DFT results

formula & space group & system & functional & result \\
\hline
Bi2 Pd4 Sr1 & - & (001) thin film, slab thickness of about 11 Å, surface indexed in the ordered cell & DFT-LDA & near-Fermi-level density of states (DOS, window half-width ≈ 0.2 eV) 0.649 states/eV per atom \\
CoPtPdNi & I-4m2 & - & vdW-DF-cx & near-Fermi-level density of states (DOS, window half-width ≈ 0.2 eV) 1.264 states/eV per atom; avg. Fermi velocity v$_{F}$ 2.807 10⁵ m/s; spin polarization around the Fermi energy -63.48 %; highest spin magnetic moment among all atomic sites 1.853 Bohr magnetons \\
Ca4Al2N & I41/amd & (110) surface, 8.5 Å film & GGA-PBEsol & near-Fermi-level density of states (DOS, window half-width ≈ 0.2 eV) 0.466 states/eV per atom \\
tetragonal Ca1 N1 Rh1 (110) & #123 & film thickness 10.1 Å & r2SCAN+SOC & near-Fermi-level density of states (DOS, window half-width ≈ 0.2 eV) 0.381 states/eV per atom \\
ZrCo2Ni4 & I4/mmm & - & HSE06 hybrid DFT & near-Fermi-level density of states (DOS, window half-width ≈ 0.2 eV) 0.469 states/eV per atom; spin polarization around the Fermi energy -30.03 %; highest spin magnetic moment among all atomic sites 2.122 Bohr magnetons \\
orthorhombic Ga5 Ni1 Pd1 Sr1 (010) & #44 & film thickness 17.8 Å & vdW-DF3-opt1 & near-Fermi-level density of states (DOS, window half-width ≈ 0.2 eV) 0.406 states/eV per atom \\
monoclinic Ge4 Pd2 Sr3 (001) & #12 & film thickness 17.5 Å & GGA-PBEsol & near-Fermi-level density of states (DOS, window half-width ≈ 0.2 eV) 0.446 states/eV per atom \\
monoclinic C5 Ti3 V2 (010) & #12 & film thickness 8.4 Å & HSE06 hybrid DFT & near-Fermi-level density of states (DOS, window half-width ≈ 0.2 eV) 0.187 states/eV per atom \\
tetragonal Al2 Ca1 Zn4 & #139 & - & optB86b-vdW & near-Fermi-level density of states (DOS, window half-width ≈ 0.2 eV) 0.417 states/eV per atom \\
tetragonal La1 P2 Rh2 (100) & #139 & film thickness 4.1 Å & r2SCAN meta-GGA & near-Fermi-level density of states (DOS, window half-width ≈ 0.2 eV) 0.942 states/eV per atom \\
rhombohedral Ca1 N2 Ta1 (11$\bar{2}$0) & #166 & film thickness 9.4 Å & HISS+SOC & near-Fermi-level density of states (DOS, window half-width ≈ 0.2 eV) 0.095 states/eV per atom \\
hexagonal Ge1 Hf6 Sn2 (10$\bar{1}$0) & #189 & film thickness 19.6 Å & optB88-vdW & near-Fermi-level density of states (DOS, window half-width ≈ 0.2 eV) 0.642 states/eV per atom \\
La2PdIn2 & C2/m & - & rev-vdW-DF2 & near-Fermi-level density of states (DOS, window half-width ≈ 0.2 eV) 0.817 states/eV per atom \\
cubic Ba1 In1 Pd1 (001) & #198 & film thickness 10.7 Å & HSE06 hybrid DFT & near-Fermi-level density of states (DOS, window half-width ≈ 0.2 eV) 0.520 states/eV per atom \\
Cr1 W1 & - & (001) thin film, approx. thickness: 13 Å, orientation: {110} (parent cubic basis), substitution: Ti for outermost Cr & r2SCAN meta-GGA & near-Fermi-level density of states (DOS, window half-width ≈ 0.2 eV) 0.679 states/eV per atom \\
CrCo & Pmma & (001) surface, 8.6 Å film & r2SCAN meta-GGA & near-Fermi-level density of states (DOS, window half-width ≈ 0.2 eV) 1.040 states/eV per atom \\